DFT results

PET-MAD-S 1.6 (machine-learned potential) run on Ca₄MgCdP₂As₂ (Cm) finished: Hill shear modulus = 33.32 GPa, VRH Young's modulus = 81.52 GPa, highest Γ-point phonon frequency of the simulation cell = 352.2 cm^-1, energy relative to the composition-weighted average of Ca₂MgPAs and Ca₂CdPAs in their Cmc21 forms = -0.337 meV atom⁻¹, ν_VRH = 0.223, polycrystalline longitudinal sound velocity = 5.207 km s⁻¹
GGA-PBEsol run on PtAgO₂ (P2/m) finished: Hill shear modulus = 35.99 GPa, VRH Young's modulus = 99.63 GPa, ν_VRH = 0.384, polycrystalline longitudinal sound velocity = 4.289 km s⁻¹, speed of sound (shear waves, polycrystal) = 1.859 km s⁻¹, θD from the mean sound velocity = 263.5 K